InGaZnO4 glass, reaction In-O + H2 → In-H + H-O of one molecule with one In-O bond, at one representative 2.19 Å In–O bond, attacked In coordinated by 6 O, leaving O by 4 In at 108°, 112° and 139° to that bond by transition-state theory on r2SCAN+rVV10 (remark: not checked against measurements; a learned potential made the glass; other bonds change too; reducing the cations instead may be far more favourable; no tunnelling or back reaction) → base-10 logarithm of the ZPE-inclusive rate prefactor in s⁻¹ at 25 °C 14.5, base-10 logarithm of the ZPE-inclusive rate prefactor in s⁻¹ at 400 °C 13.7, base-10 logarithm of the ZPE-inclusive rate prefactor in s⁻¹ at 900 °C 13.3
amorphous CaMgSi2O6, reaction Ca-O + NH3 → Ca-NH2 + H-O of one molecule with one Ca-O bond, at one 2.41 Å bond picked as typical, with the attacked Ca bonded to 7 O, and the leaving O to 1 Si and 3 Ca at angles of 98°, 101° and 161° to the bond by transition-state theory on r2SCAN+rVV10 (remark: not checked against measurements; a learned potential made the glass; other bonds change too; the attacked bond doesn't fully break; no tunnelling or back reaction) → base-10 logarithm of the ZPE-inclusive rate prefactor in s⁻¹ at 25 °C 13.7, base-10 logarithm of the ZPE-inclusive rate prefactor in s⁻¹ at 400 °C 13.3, base-10 logarithm of the ZPE-inclusive rate prefactor in s⁻¹ at 900 °C 13.3
GeSe2 glass, reaction Ge-Se + NH3 → Ge-NH2 + H-Se of one molecule with one Ge-Se bond, site selected as typical, Ge–Se distance 2.35 Å, first shell of 4 Se for the attacked Ge and 2 Ge for the leaving Se, Ge–Se–Ge = 107° by transition-state theory on r2SCAN+rVV10 (remark: not checked against measurements; a learned potential made the glass; the highest of 2 saddles; no tunnelling or back reaction) → base-10 logarithm of the ZPE-inclusive rate prefactor in s⁻¹ at 25 °C 14.7, decadic logarithm of the rate coefficient in s⁻¹ for a molecule in the site neighbouring the bond at 400 °C 3.5, base-10 logarithm of the per-bond reaction rate in s⁻¹ under equilibrium with the gas phase (p = 1 bar, T = 400 °C) -3.4, base-10 logarithm of the ZPE-inclusive rate prefactor in s⁻¹ at 400 °C 13.3, decadic logarithm of the rate coefficient in s⁻¹ for a molecule in the site neighbouring the bond at 900 °C 7.3, base-10 logarithm of the per-bond reaction rate in s⁻¹ under equilibrium with the gas phase (p = 1 bar, T = 900 °C) 0.4
TiO2 glass, reaction Ti-O + H2S → Ti-SH + H-O of one molecule with one Ti-O bond, single reaction site picked for a low TS: breaking bond 1.88 Å, first shell of attacked Ti 6 O, first shell of leaving O 3 Ti, angles to the bond at leaving atom 94° and 131° by transition-state theory on r2SCAN+rVV10 (remark: not checked against measurements; a learned potential made the glass; other bonds change too; the attacked bond doesn't fully break; a higher saddle may lie on the way; no tunnelling or back reaction) → base-10 logarithm of the ZPE-inclusive rate prefactor in s⁻¹ at 25 °C 14.4, base-10 logarithm of the ZPE-inclusive rate prefactor in s⁻¹ at 400 °C 13.6, base-10 logarithm of the ZPE-inclusive rate prefactor in s⁻¹ at 900 °C 13.4
amorphous SiO2 (OH/Si = 1/6, modeled as Si36O75H6), reaction Si-OH + HBr → Si-Br + H2O of one molecule with one Si-OH bond, one bond selected for low product energy, r = 1.62 Å, CN(attacked Si) = 4 O, CN(leaving O) = 1 H + 1 Si, angle at the leaving atom 118° by transition-state theory on r2SCAN+rVV10 (remark: not checked against measurements; the glass is a bond-switching model; rough, as the saddle's unstable mode wasn't resolved; no tunnelling or back reaction) → base-10 logarithm of the ZPE-inclusive rate prefactor in s⁻¹ at 25 °C 9.7, decadic logarithm of the rate coefficient in s⁻¹ for a molecule in the site neighbouring the bond at 400 °C 0.7, base-10 logarithm of the per-bond reaction rate in s⁻¹ under equilibrium with the gas phase (p = 1 bar, T = 400 °C) -2.5, base-10 logarithm of the ZPE-inclusive rate prefactor in s⁻¹ at 400 °C 10.5, decadic logarithm of the rate coefficient in s⁻¹ for a molecule in the site neighbouring the bond at 900 °C 5.0, base-10 logarithm of the per-bond reaction rate in s⁻¹ under equilibrium with the gas phase (p = 1 bar, T = 900 °C) 0.4
Si4O5N2 glass, reaction Si-N + HBr → Si-Br + H-N of one molecule with one Si-N bond, single site selected for a low product, r(Si–N) = 1.75 Å, 2 O + 2 N on the attacked Si, 3 Si on the leaving N, angles to the bond 88°/137° by transition-state theory on r2SCAN+rVV10 (remark: not checked against measurements; a learned potential made the glass; no tunnelling or back reaction) → base-10 logarithm of the ZPE-inclusive rate prefactor in s⁻¹ at 25 °C 13.5, decadic logarithm of the rate coefficient in s⁻¹ for a molecule in the site neighbouring the bond at 400 °C 6.7, base-10 logarithm of the per-bond reaction rate in s⁻¹ under equilibrium with the gas phase (p = 1 bar, T = 400 °C) 1.1, base-10 logarithm of the ZPE-inclusive rate prefactor in s⁻¹ at 400 °C 13.1, decadic logarithm of the rate coefficient in s⁻¹ for a molecule in the site neighbouring the bond at 900 °C 9.3, base-10 logarithm of the per-bond reaction rate in s⁻¹ under equilibrium with the gas phase (p = 1 bar, T = 900 °C) 3.1
non-crystalline silicon oxycarbide containing 9 atom % C but no H (simulation cell Si42C10O64), reaction Si-C + CH3OH → Si-OCH3 + H-C of one molecule with one Si-C bond, single site chosen for low TS energy, bond length: 2.05 Å, attacked Si coordination: 2 O + 2 C, leaving C coordination: 4 Si, angles to the bond at that C: 100°, 101°, 113° by transition-state theory on r2SCAN+rVV10 (remark: not checked against measurements; the glass is a bond-switching model; no tunnelling or back reaction) → base-10 logarithm of the ZPE-inclusive rate prefactor in s⁻¹ at 25 °C 10.2, decadic logarithm of the rate coefficient in s⁻¹ for a molecule in the site neighbouring the bond at 400 °C 4.4, base-10 logarithm of the per-bond reaction rate in s⁻¹ under equilibrium with the gas phase (p = 1 bar, T = 400 °C) 1.6, base-10 logarithm of the ZPE-inclusive rate prefactor in s⁻¹ at 400 °C 9.9, decadic logarithm of the rate coefficient in s⁻¹ for a molecule in the site neighbouring the bond at 900 °C 6.6, base-10 logarithm of the per-bond reaction rate in s⁻¹ under equilibrium with the gas phase (p = 1 bar, T = 900 °C) 2.5
porous organosilicate glass (SiCOH) with two methyl groups to three Si (modelled as Si27C18O45H54), reaction Si-CH3 + H2S → Si-SH + CH4 of one molecule with one Si-CH3 bond, at one 1.84 Å bond picked for a low transition state, with the attacked Si bonded to 3 O and 1 C, and the leaving C to 3 H and 1 Si at angles of 111°, 111° and 111° to the bond by transition-state theory on r2SCAN+rVV10 (remark: not checked against measurements; the glass is a bond-switching model; no tunnelling or back reaction) → base-10 logarithm of the ZPE-inclusive rate prefactor in s⁻¹ at 25 °C 12.1, decadic logarithm of the rate coefficient in s⁻¹ for a molecule in the site neighbouring the bond at 400 °C -6.8, base-10 logarithm of the per-bond reaction rate in s⁻¹ under equilibrium with the gas phase (p = 1 bar, T = 400 °C) -10.7, base-10 logarithm of the ZPE-inclusive rate prefactor in s⁻¹ at 400 °C 11.6, decadic logarithm of the rate coefficient in s⁻¹ for a molecule in the site neighbouring the bond at 900 °C 0.9, base-10 logarithm of the per-bond reaction rate in s⁻¹ under equilibrium with the gas phase (p = 1 bar, T = 900 °C) -3.7
sp²-hybridized amorphous BN, reaction B-N + HBr → B-Br + H-N of one molecule with one B-N bond, attack on B bonded to 3 N, cleaving one typical 1.44 Å bond to N that links 3 B, at 110° and 119° to that bond by transition-state theory on r2SCAN+rVV10 (remark: not checked against measurements; the glass is a bond-switching model; the highest of 3 saddles; no tunnelling or back reaction) → base-10 logarithm of the ZPE-inclusive rate prefactor in s⁻¹ at 900 °C 12.4
amorphous silicon nitride with excess silicon and 13 at.% incorporated H (SiN:H, simulated as Si52N56H16), reaction Si-N + HCl → Si-Cl + H-N of one molecule with one Si-N bond, one site selected for a low TS, d(Si–N) = 1.78 Å, neighbors: 3 N + 1 Si (attacked Si), 3 Si (leaving N), ∠Si–N–Si = 103°, 113° from this bond by transition-state theory on r2SCAN+rVV10 (remark: not checked against measurements; the glass is a bond-switching model; the attacked bond doesn't fully break; no tunnelling or back reaction) → base-10 logarithm of the ZPE-inclusive rate prefactor in s⁻¹ at 25 °C 13.5, decadic logarithm of the rate coefficient in s⁻¹ for a molecule in the site neighbouring the bond at 400 °C 11.8, base-10 logarithm of the per-bond reaction rate in s⁻¹ under equilibrium with the gas phase (p = 1 bar, T = 400 °C) 7.8, base-10 logarithm of the ZPE-inclusive rate prefactor in s⁻¹ at 400 °C 12.9, decadic logarithm of the rate coefficient in s⁻¹ for a molecule in the site neighbouring the bond at 900 °C 12.1, base-10 logarithm of the per-bond reaction rate in s⁻¹ under equilibrium with the gas phase (p = 1 bar, T = 900 °C) 7.1